Computed values

crystal; symmetry; functional; stiffness matrix element C13 [GPa]; stiffness matrix element C33 [GPa]; stiffness matrix element C44 [GPa]; Poisson's ratio (Hill); longitudinal wave velocity of the polycrystalline aggregate [km s⁻¹]; transverse acoustic velocity vT in polycrystalline form [km s⁻¹]
CaMg2BN3; I4/mmm; GGA-PBEsol; 65.64; 163.2; 23.50; 0.326; 7.522; 3.823